Computed values

[r2SCAN+rVV10 on rev-vdW-DF2 geometries] bare WC(0001), ending in W, ordered monolayer of the amine C8H19N (R-NH2 → RNH2*, R = octyl), molecular coverage 3.9 nm⁻², 2 per periodic cell (remark: not checked against measurements): monolayer formation energy per molecule from the uncoated substrate and the vapor (negative values favorable) = -1.82 eV, surface work function prior to functionalisation = 5.15 eV
[LC-ωPBE-D3(BJ)/SMD//B3LYP-D4 with no outer waters] aqueous-phase ligand substitution [Ba(H₂O)₉]²⁺ + C₂H₆O₇P₂²⁻ → [Ba(C₂H₆O₇P₂)(H₂O)₇] + 2 H₂O, ligand, in any protonation state: 1-hydroxyethane-1,1-diphosphonate (remark: the same calculation in ωB97M-V/SMD missed its lab check; the method's mean absolute error on like measurements is 10.4 log units): log K for binding at 25 °C = 9.3
[DFT (r2SCAN)] cubic NbN [Fm3̄m], tensile axis [111], superimposed isotropic tension held at 2 GPa, remaining stresses relaxed, with the hydrostatically expanded crystal as the stress and strain reference (remark: in r2SCAN the structure is unstable, or nearly so, even before it's strained): [11̄0] lateral strain at a longitudinal tensile strain of 15% = -5.3 %, [11̄0] lateral strain at a longitudinal tensile strain of 17.5% = -5.9 %, [11̄0] lateral strain at a longitudinal tensile strain of 20% = -6.4 %, [11̄0] lateral strain at a longitudinal tensile strain of 22.5% = -6.8 %, [11̄0] lateral strain at a longitudinal tensile strain of 25% = -7.2 %, [11̄0] lateral strain at a longitudinal tensile strain of 27.5% = -7.5 %
[HSE06-D3(BJ)//r2SCAN+rVV10] α-cristobalite SiO2(101) with 4.9 single silanols per nm², reaction In-O-H* + Zr(NMe2)4 → In-O-Zr(NMe2)3* + HNMe2 (next cycle's ligand exchange; following O-H* + InMe3 → O-InMe2* + CH4 and then O-InMe2* + H2O → O-InMe(OH)* + CH4 and then O-InMe(OH)* + H2O → O-In(OH)2* + CH4; the grafted In is bonded to one O and one OH of the surface), 1.63 nm² cell (remark: the starting surface has a lower form): calculated initial band gap E_g of the thin slab with its surface states = 6.17 eV, highest occupied level of the slab relative to the vacuum level before the reaction = -8.52 eV, vacuum-aligned lowest empty level of the slab before the surface reaction = -2.35 eV, calculated electronic gap of the thin slab model with its surface states in the TS structure = 4.19 eV, calculated thin-slab E_g including surface states after reaction and desorption of any gaseous byproduct = 4.59 eV, slab HOMO energy vs. vacuum after reaction (any gas-phase product removed) = -5.80 eV
[ωB97M-V/SMD//B3LYP-D4] aqueous cleavage of the Si-O bond of Si(OH)3-OAl(OH)3⁻ (a cluster model of a silicate of Al) by HF with H3O⁺, 1 M pre-complexed etchant, +3 explicit H2O, associative route (remark: this method missed its lab check; includes the metal's uptake of water; the metal may hold too few waters; forms with a further bridge, which can be much lower, were left out): ΔG_RC relative to isolated reactants (T = 25 °C) = -51.8 kJ/mol, Gibbs free energy of the first transition state (Si-F bond formation) relative to the separated reactants at 25 °C = -10.8 kJ/mol, ΔG of the first intermediate (adduct) vs. separated reactants at 25 °C = -16.1 kJ/mol, relative Gibbs energy of TS2 (2 H transfers, 25 °C, separated reactants = 0) = -5.5 kJ/mol
[LAK on r2SCAN geometries] a-In-Ga-O (cation ratio In:Ga = 1:1), O atom (bonded to 3 In; 3.35 Å from the defect) at an O vacancy with one H 2.1 Å away (charge -1; as H on metal; the missing O was bonded to 2 In and 1 Ga; the metals nearest to the vacant site are Ga at 1.6 Å, In at 2.0 Å, In at 2.2 Å, In at 3.7 Å and Ga at 3.7 Å) (remark: such values missed their lab check; a learned potential made the glass; it may ionize in a larger cell; metals trap two of the electrons, and in HSE06 such forms are almost never as stable as charge +1): ¹⁷O C_Q = 5.42 MHz
[hybrid DFT (HSE06)] α-GaN, (Li_Ga + Mg_Ga) complex, most stable configuration of each charge state (remark: not checked against measurements): ΔV_rel (q = -1, E_F = E_V) = 6.3 Å^3, charge-state -1 relaxation volume, Fermi level pinned to the conduction band edge = 0.2 Å^3, strain derivative of the defect formation energy, dE_f/dε, for biaxial tension in the (001) plane, q = -1, E_F at the VBM = -134 meV/%, strain sensitivity of the defect formation energy under [100] uniaxial tensile stress, signed minimum over orientations (q = -1, Fermi level at VBM) = -66 meV/%, max ∂E_form/∂ε for [100] uniaxial stress, tension positive, maximum taken over orientations, charge state q = -1, ε_F = VBM = -35 meV/%
[DD-RSH-CAM] ferroelectric LiNbO₃, Moᵢ (remark: a lower state may be missing; an unsure finite-size correction; a charge may not be stable; the guest may have taken a host atom's site; this method missed its lab check on levels): zero-phonon line for hole capture in charge state +5 = 3.13 eV, lattice reorganization energy λ (h⁺ capture, initial q = +5) = 1.53 eV, ⟨ħω⟩ (h⁺ capture, initial q = +5) = 76 meV, Huang–Rhys factor S (lower bound, hole capture, q = +5) = 20.2, classical barrier for nonradiative hole capture in charge state +5 = 0.42 eV, emission maximum assuming radiative hole capture by a center of charge +5 = 1.60 eV
[binary-encounter-Bethe (BEB) theory on G0W0 levels//ωB97X-D3(BJ)] gaseous CHI2, name: diiodomethyl radical (remark: not checked against measurements): total ionization cross section at an incident electron energy of 70 eV = 13.3 Å², total ionization cross section at an incident electron energy of 100 eV = 12.2 Å², total ionization cross section at an incident electron energy of 200 eV = 8.90 Å², total ionization cross section at an incident electron energy of 500 eV = 4.90 Å², total ionization cross section at an incident electron energy of 1000 eV = 2.89 Å²
[HSE06 on r2SCAN geometries] InGaZnO₄ quenched into the amorphous state at 3 K ps⁻¹, In atom (bonded to 6 O; 3.51 Å from the defect) at an O vacancy with one H 3.4 Å away (charge -1; as H on metal; the missing O was bonded to 2 Ga and 2 Zn; the metals nearest to the vacant site are Zn at 1.3 Å, Zn at 1.6 Å, Ga at 2.3 Å, In at 2.8 Å and Ga at 3.2 Å) (remark: such values missed their lab check, which had only other elements; a learned potential made the glass; it may ionize in a larger cell; metals trap two of the electrons, and in HSE06 such forms are almost never as stable as charge +1): ¹¹⁵In quadrupolar coupling constant C_Q = -240 MHz
[rev-vdW-DF2] bare CoSi2(111), ending in a Si-Co-Si trilayer, ordered monolayer of the thiol C8H18S (R-SH → RS* + ½ H2, R = octyl) (remark: this kind of calculation missed its lab check): grafting density σ with minimum energy per molecule (σ = 3.28, 4.1 or 5.47) = 3.28 molecules/nm²
[optB86b-vdW on r2SCAN geometries] orthorhombic MoN [Pnma], Feᵢ (remark: not checked against measurements; the perfect host can distort, which makes this less sure): heat of solution of Fe from bulk iron = 3.27 eV
[DFT (r2SCAN)] amorphous In-Ga-Zn oxide (In:Ga:Zn = 10:1:1), In atom (bonded to 6 O; 3.81 Å from the defect) at an O vacancy (charge +2; the missing O was bonded to 2 In and 2 Zn; nearest metals Zn at 2.2 Å, In at 2.3 Å, In at 2.5 Å, Zn at 2.5 Å and In at 3.4 Å) (remark: not checked against measurements; a learned potential made the glass; without the cell's charged background, about 0.2 eV higher per unit of positive charge; with the core hole its sign may differ): In 1s binding energy shift without final-state effects, relative to the In average in the defect-free film = -0.28 eV, defect-induced initial-state shift in the In 1s binding energy of the same atom = 0.05 eV
[HISS] HfZrO₄ [Pc], Oᵢ, μ_tot(q = 0) = 0 μB, μ_tot(q = -1) = 1 μB (remark: a lower electronic state was found; one charge is never the lowest (negative U); from an extrapolated curve; such values missed their lab check): E_rel (q = -1, from the q = 0 geometry) = 4.44 eV, Huang–Rhys S of the final charge state -1 after a vertical transition at the geometry of charge state 0 = 99
[r2SCAN+rVV10] polar orthorhombic (Pca21) HfO₂ with Al on 6.25% of the cation sites and Nb on 6.25% of the cation sites, biaxially strained (0%) (001) film, single Hf₂₈Al₂Nb₂O₆₄ SQS, coherent polarization reversal, O-crossing path through Pbcm (cation planes traversed): mean anion displacement relative to the cations = 0.741 Å, average dynamical charge per anion along the switching path = -2.03 e
[hybrid DFT (HSE06)] interstitial O in amorphous In-Ga-Zn oxide (In:Ga:Zn = 2:3:1), at a site where it rests at charge 0 as a peroxide ion, with O bonded to Ga at 1.90 Å, In at 2.16 Å, and O bonded to Ga at 1.94 Å, Zn at 2.18 Å (remark: a learned potential made the glass; not checked against measurements, and a related check on crystals missed; a single hole may be bound too weakly; one site in one model; includes a lasting rearrangement of the glass): (0/−1) CTL below the CBM = 0.92 eV, (−1/−2) CTL below the CBM = 1.84 eV, acceptor ionization energy (0/−1) = 1.67 eV, (−1/−2) CTL above the VBM = 0.76 eV
[DFT (r2SCAN)] tetragonal Ti₂CN [I4₁/amd], Fᵢ, kick-out configuration with F on the N site, in equilibrium with 1 bar HF and 1 bar H₂, provided no compound precipitates (remark: not checked against measurements; the lowest interstitial has a host atom off its site, which may take a high barrier to reach; in the undisturbed crystal it would dissolve less, bind to vacancies much more strongly and perhaps move faster): log10 of the fluorine solubility (atoms per host atom) at 100 °C = -56.2, log10 of the fluorine solubility (atoms per host atom) at 400 °C = -33.1, log10 of the fluorine solubility (atoms per host atom) at 800 °C = -22.3
[rev-vdW-DF2//r2SCAN+rVV10] fluorinated bixbyite Y₂O₃(111) slab with a bridging F surface density of 3.1 nm⁻², etch step *YF + HF(g) → *YF-F + H (on 1 O), where F is shared with Y and Y (HF splitting its H-F bond), at a site with one Y that starts bonded to O at 2.21, O at 2.27, O at 2.30, O at 2.32, O at 2.34 and F at 2.40 Å, 1.94 nm² cell (remark: not checked against measurements): product energy relative to the separated reactants = -1.49 eV
[hybrid DFT (HSE06)] tetragonal GaAlSb₂ [P4̄m2], Agᵢ, atomically ordered alloy, each species in equilibrium with its pure elemental phase (remark: a lower state may be missing; the guest may have taken a host atom's site; not checked against measurements): defect formation energy of the -1 charge state for E_F at the valence band edge = 2.56 eV
[PBEsol ΔSCF on r2SCAN+rVV10 geometries] hydroxylated α-Al₂O₃(0001) (15.3 bridging OH/nm²), C atom (bonded to 3 H and N; one of 6 alike) of intact adsorbed Ta(NtBu)(NMe2)3, θ = 0.73 nm⁻² (remark: its lab check passed, but had no case like this): C 1s binding energy (referenced to the vacuum level of the adsorbate-free surface, calibrated to one measured line) = 289.70 eV
[HSE06 ΔSCF on r2SCAN+rVV10 geometries] Si(100)-(2×1) with every dimer capped by one OH and one H, the OH groups aligned on one side of the row, Cl atom (in Cl2P; bonded to P; one of 2 alike) of reacted PCl3 (split into Cl2P (on Si) and Cl (on Si)), θ = 0.85 nm⁻² (remark: its lab check passed, but had no case like this; the surface is metastable, as it has a lower form; other products may be lower): Cl 2p3/2 binding energy (referenced to the vacuum level of the adsorbate-free surface, calibrated to one measured line) = 204.08 eV
[G0W0@ωB97X-D3(BJ)//ωB97X-D3(BJ)] gaseous Ir(thd), name: (2,2,6,6-tetramethyl-3,5-heptanedionato)iridium (remark: not checked against measurements): binding energy of occupied level 7, counted from the highest, with levels of like energy grouped = 11.3 eV, binding energy of occupied level 8, counted from the highest, with levels of like energy grouped = 11.9 eV, binding energy of occupied level 9, counted from the highest, with levels of like energy grouped = 13.1 eV, binding energy of occupied level 10, counted from the highest, with levels of like energy grouped = 13.2 eV, binding energy of occupied level 11, counted from the highest, with levels of like energy grouped = 13.3 eV, binding energy of occupied level 12, counted from the highest, with levels of like energy grouped = 13.8 eV
[DFT (r2SCAN)] complex of added hydrogen and a trivalent carbon center (back-bonded to three Si) near the interface in structural model 4 of SiO₂-covered polar-face 4H-SiC, 0.9 Å deep in 4H-SiC, interface 2, C-face (0001̄) 4H-SiC/SiO₂ (remark: one site in one model; a lower structure may be missing; the same calculation in HSE06 missed its lab check): ΔE_pass (molecular H₂ reference, E_F at 4H-SiC midgap, negative if exothermic) = -1.92 eV
[DFT (r2SCAN)] a-InGaZnO (In:Ga:Zn = 1:3:6), O atom (bonded to 2 Ga and 1 Zn; 3.90 Å from the defect) at interstitial H (charge -1; as H on metal; nearest metals In at 1.8 Å, Zn at 1.9 Å, Zn at 2.5 Å, Zn at 3.0 Å and Zn at 3.0 Å) (remark: such values missed their lab check; a learned potential made the glass; usually not the lowest form at this charge): ¹⁷O C_Q = 4.68 MHz, asymmetry η_Q of the quadrupole coupling tensor = 0.59
[r2SCAN+rVV10] adsorbate-free Rh (111) facet, surface Rh atom (bonded to 9 Rh, and to S of the adsorbate; 0.1 Å above the adsorbate-free surface's top heavy atom; one of 2 alike) beside intact adsorbed MeSH, θ = 1.01 nm⁻² (remark: at best metastable, as a reacted form is lower): Rh-Rh bond length (min) = 2.65 Å, maximum Rh–Rh bond length = 2.76 Å, Rh–S bond length to the adsorbate = 2.24 Å
[HSE06 ΔSCF on r2SCAN geometries] β-Ga₂O₃, (Be_Ga + Zr_Ga) complex, charge 0, on the Ga site with 4 O at 1.84 to 1.87 Å and the Ga site with 6 O at 1.94 to 2.08 Å, atom: Zr with 6 O at 1.97 to 2.30 Å, part of the defect (remark: such values missed their lab check, which had only other elements): Zr 3d core-level binding energy shift relative to substitutional Zr on the Ga site in charge state +1 = -0.53 eV
[optB88-vdW//rev-vdW-DF2] surface reaction Ir(CH₂CHCH₂)(CO)₃_ads → Ir(CH₂CHCH)(CO)₃_ads + H_ads on Ir(111) with 5.6 × 10¹⁴ cm⁻² of preadsorbed NH, surface cell area 1.61 nm² (remark: the same calculation in rev-vdW-DF2 missed its lab check on clean surfaces' barriers; a bond is so stretched that an adsorbate may be little more than its pieces; a ligand is bound by another atom than usual; the layer rearranges into a higher form than its reference, and a lower one may exist; an adsorbed state may be short-lived; the layer has a lower arrangement that the search missed; the barrier may be far too high, as the path may not begin at the reactant's lowest pose; the search may have missed a lower arrangement of the layer): activation energy (E_a) relative to the adsorbed reactant state = 0.81 eV
[r2SCAN on HSE06 geometries] monoclinic ZrO₂, (Ga_Zr + Ge_Zr) complex, charge 0, spin 1/2, about C1 symmetry, nucleus: Ga with 4 O at 1.89 to 1.94 Å, part of the defect, 2.46 Å from the atom with the most spin (remark: a lower, rearranged state exists; the isotropic part lacks core polarization; in a test radical the isotropic part was over 25% off the all-electron value): gallium-69 contact hyperfine constant = -64.3 MHz, Ga-69 dipolar hyperfine constant A_dip (A∥ = A_iso + 2A_dip) = -1.50 MHz
[LAK on r2SCAN geometries] a-In-Zn-O (cation ratio In:Zn = 1:3), Zn atom (bonded to 4 O; 2.63 Å from the defect) at interstitial H (charge -1; as a hydroxyl; nearest metals In at 2.5 Å, Zn at 2.5 Å, Zn at 2.6 Å, Zn at 2.6 Å and Zn at 2.7 Å) (remark: such values missed their lab check; a learned potential made the glass; it may ionize in a larger cell; metals trap two of the electrons, and in HSE06 such forms are almost never as stable as charge +1; includes a lasting rearrangement of the glass): zinc-67 quadrupolar coupling C_Q = 23.4 MHz
[r2SCAN molecular dynamics] rearranged form of bare monoclinic HfO2(001), then modified (O replaced by 2 Cl: 2.8 per nm²), recoil ejection of HfCl2 from the surface, kick along the outward normal to the group HfCl2 as a whole with ligands that it shared with its neighbours, which has 3 Hf-O and 2 Cl-Hf bonds to the surface and whose Hf lies 2.27 Å below the highest atom, 1.06 nm² cell at 0 K, one trajectory after a recoil of 11.56 eV (remark: may be off, as the trajectory didn't conserve energy well): ΔE_pot(t = 20.04 fs) = 1.70 eV, ΔE_pot(t = 38.04 fs) = 3.90 eV, ΔE_pot(t = 62.04 fs) = 5.44 eV, ΔE_pot(t = 92.04 fs) = 6.48 eV, ΔE_pot(t = 131.04 fs) = 7.39 eV, ΔE_pot(t = 182.04 fs) = 7.75 eV
[DFT-PBEsol] diamond-cubic Ge [Fd-3m], S on Ge's site next to a vacancy of Ge, at the measured lattice, charge -2, C3v symmetry, atom: the defect's S, with 3 Ge as neighbours: highest local vibrational mode (LVM) frequency with only this atom allowed to move (64-site supercell, single-k-point sampling) = 229 cm^-1
[r2SCAN+rVV10//rev-vdW-DF2] surface reaction N₂H₄(ads) → 2 NH₂(ads) on Mo(321) with CO preadsorbed at a coverage of 9.0 nm⁻², surface cell area 1.11 nm² (remark: the same calculation in rev-vdW-DF2 missed its lab check on clean surfaces' barriers; the layer has a lower arrangement that the search missed; counts from the reactant's rearranged layer; the search may have missed a lower arrangement of the layer): transition-state destabilisation relative to the clean surface, both energies referenced to the gas (positive = less stable) = -0.15 eV